Computed values

pristine α-Al₂O₃(0001), surface Al atom (bonded to 3 O, and to O of the adsorbate; 0.3 Å above the adsorbate-free surface's top heavy atom) beside intact adsorbed acetone, coverage 0.73 per nm² by PBEsol ΔSCF on r²SCAN+rVV10 geometries => XPS chemical shift of Al 2p3/2 from the substrate component -0.10 eV